Calculated properties

| Crystal | System | Theory | Remark | Piezoelectric modulus d33,f of a laterally clamped film along the surface normal [pm/V] |
|---|---|---|---|---|
| wurtzite-structure AlN containing 16.7 at.% zinc and 16.7 at.% titanium relative to total cations | (0001) film, +2% epitaxial strain, one Al₃₂Zn₈Ti₈N₄₈ SQS supercell, single-domain state | PBEsol | the same calculation in r2SCAN+rVV10 missed its lab check | 11.03 |
| substoichiometric polar Pca2_1 Hf₀.₅Zr₀.₅O₂ with uncompensated oxygen vacancies occupying 1.56% of the O sublattice | (001) film, +2% biaxial strain, Hf₁₆Zr₁₆O₆₃ SQS cell, single domain, axis 1 = long axis, axis 3 ∥ P (fluorite reference) | r2SCAN | not checked against measurements | -6.57 |
| polar o-phase of Hf₀.₅Zr₀.₅O₂ (Pca2₁) | (101) film, +3% biaxial strain, Hf₁₆Zr₁₆O₆₄ SQS cell, single domain, axis 1 = long axis, axis 3 ∥ P (fluorite reference) | PBEsol | not checked against measurements; functionals disagree widely | -2.07 |
| w-Al₀.₆₇Sc₀.₃₃N:Ga with Ga at 8.33% of cation sites | (0001) film, +2% epitaxial strain, one Al₂₈Sc₁₆Ga₄N₄₈ SQS supercell, single-domain state | r2SCAN | the same calculation in r2SCAN+rVV10 missed its lab check | 18.25 |